crystal	symmetry	case	functional	remark	result
TaWSi4	-	(010)-oriented slab, film thickness ca. 8 Å, Miller indices {001} in the underlying tetragonal lattice, As substitution at the outermost Si positions	DFT (LDA)	doubtful	density of states within about 0.2 eV of the Fermi energy 0.443 states/eV per atom
La2Pd2Cd	No. 127	(101) facet, slab thickness = 3.5 Å	r2SCAN+rVV10	doubtful	density of states within about 0.2 eV of the Fermi energy 0.704 states/eV per atom
NbRu2Al	No. 123	(110) facet, slab thickness = 11.0 Å	DFT-PBE	-	density of states within about 0.2 eV of the Fermi energy 0.449 states/eV per atom
Re3Co	No. 194	(10-10) facet, slab thickness = 9.2 Å	DFT-PBEsol	-	density of states within about 0.2 eV of the Fermi energy 0.856 states/eV per atom
Cu3Sn	No. 194	(0001) facet, slab thickness = 6.5 Å	PBEsol+D3	-	density of states within about 0.2 eV of the Fermi energy 0.412 states/eV per atom
fcc NiH	-	(001) facet, slab thickness = 5.6 Å	DFT-PBE	doubtful	density of states within about 0.2 eV of the Fermi energy 0.622 states/eV per atom
hcp Rh	No. 194	(0001) facet, slab thickness = 4.4 Å	revPBE	-	density of states within about 0.2 eV of the Fermi energy 1.996 states/eV per atom
PtCuAl3	No. 156	(11-20) facet, slab thickness = 8.5 Å	DFT (LDA)	-	density of states within about 0.2 eV of the Fermi energy 0.292 states/eV per atom
L10 PtFe	P4/mmm	(110) surface, 7.6 Å film	DFT-PBE	-	density of states within about 0.2 eV of the Fermi energy 1.089 states/eV per atom; spin polarization near EF -49.41 %; largest on-site spin moment 3.087 μB
fcc Cu	-	(111) facet, slab thickness = 4.1 Å	RPBE	-	density of states within about 0.2 eV of the Fermi energy 0.335 states/eV per atom
YCuCoP2	I-4m2	(100) surface, 3.9 Å film	DFT-PBEsol	doubtful	density of states within about 0.2 eV of the Fermi energy 0.393 states/eV per atom
Ba2SrSi6	No. 12	(010) facet, slab thickness = 4.0 Å	r2SCAN+D4+SOC	doubtful	density of states within about 0.2 eV of the Fermi energy 0.476 states/eV per atom